DFT-HSE06 predicts that Ta3Co3Al2 in R32, No. 155 has a formation energy of 0.1 eV atom⁻¹. r2SCAN+D4 gives C4H3As3 in Pc, No. 7 a formation energy of 0.6 eV atom⁻¹.